{"compound": "monoclinic C3H3ClN2O3", "space_group": "P21/m", "method": "r2SCAN+D3(BJ)", "mean distance from the Cl site to its first shell of neighbours [Å]": 1.678}
{"compound": "monoclinic C12Cl8AuN5O3", "space_group": "C2", "method": "rVV10", "mean distance from the Cl site to its first shell of neighbours [Å]": 1.710}
{"compound": "monoclinic InKCs2Cl4", "space_group": "Cm", "method": "DFT-r2SCAN", "mean distance from the Cl site to its first shell of neighbours [Å]": 3.175}
{"compound": "monoclinic C6Cl4BrNO", "space_group": "P21", "method": "r2SCAN+D3(BJ)", "mean distance from the Cl site to its first shell of neighbours [Å]": 1.709}
{"compound": "monoclinic C6ClI2N3O6", "space_group": "C2", "method": "rVV10", "mean distance from the Cl site to its first shell of neighbours [Å]": 1.721}
{"compound": "monoclinic C5Cl2BrI2N", "space_group": "P21/c", "method": "rVV10", "mean distance from the Cl site to its first shell of neighbours [Å]": 1.739}
{"compound": "XeCl2", "space_group": "I4/mmm", "method": "HSE06+D3", "remark": "doubtful: two programs disagree under rVV10", "mean distance from the Cl site to its first shell of neighbours [Å]": 1.971}
{"compound": "CH3Cl", "space_group": "P21/c", "method": "rVV10", "mean distance from the Cl site to its first shell of neighbours [Å]": 1.814}